Computed values

Sn₂In₅Mg₄ (space group #10), 119Sn nuclear gamma resonance (NGR) spectrum by DFT-r2SCAN -> Sn Mössbauer isomer shift with respect to CaSnO₃ or SnO₂ 2.40 mm/s, Sn quadrupole splitting -0.71 mm/s, zz component of the Sn electric-field-gradient tensor in its principal axis system 8.31 ×10²¹ V/m², Sn-site field-gradient asymmetry parameter 0.38
Ni₂GdO₄ (space group #227) by r2SCAN+U -> reflectance trough wavelength 490 nm, reflectance R(λ_dip) 4 %
Sn₂GaMg₄ (space group #1) by DFT-r2SCAN -> N(E_F) including spin-orbit coupling 0.30 per eV per atom
SnThLi₂Br₈ (space group #2) by r2SCAN+rVV10 -> hole effective mass at 4 degrees from the crystallographic c direction 0.69 m_e, effective mass of holes in a direction inclined at 12° to [110] 3.9 m_e, effective mass of holes in a direction inclined at 15° to [11̄0] 9.2 m_e
Np₃UK₄S₈ (space group #166) by r2SCAN+rVV10 -> net magnetic moment μ 0.9 μB per atom
K2LaReO6 (space group Fm-3m) by DFT-r2SCAN -> average electron effective mass 0.75 m_e
Y2Au2Si3 (space group Cmcm) by DFT-r2SCAN -> N(E_F) including spin-orbit coupling 0.26 per eV per atom
Au₄PdY₅ (space group #123) by DFT-r2SCAN -> Y–Pd nearest-neighbor distance 3.05 angstrom, Y–Au nearest-neighbor distance 3.09 angstrom